Calculated properties

With transition-state theory on RPBE with r²SCAN+rVV10's prefactor, we obtain for an isolated Cu adatom on Cu(100) with 0.25 ML of Pt substituted into the surface layer (remark: not checked against measurements; the added element's arrangement is assumed) a jump rate per path along the easiest diffusion direction at 25 °C of 1100 s⁻¹, a jump rate per path along the easiest diffusion direction at 100 °C of 90000 s⁻¹, a jump rate per path along the easiest diffusion direction at 250 °C of 1.4e+07 s⁻¹ and a jump rate per path along the easiest diffusion direction at 400 °C of 2.2e+08 s⁻¹.
Calculations on an isolated Co adatom on Co(0001) with 0.25 ML of In substituted into the surface layer with transition-state theory on RPBE (remark: not checked against measurements; the adatom is metastable, as it's lower once it enters or rearranges the surface; the added element's arrangement is assumed) yield a jump rate per path along the easiest diffusion direction at 25 °C of 0.046 s⁻¹, a jump rate per path along the easiest diffusion direction at 100 °C of 28 s⁻¹, a jump rate per path along the easiest diffusion direction at 250 °C of 43000 s⁻¹ and a jump rate per path along the easiest diffusion direction at 400 °C of 2.5e+06 s⁻¹.